Computed values

We ran optB86b-vdW on the Al2S3(0001) surface (R-3c) (film thickness 5.4 Å) and found that its ionization potential (IP) is 6.07 eV.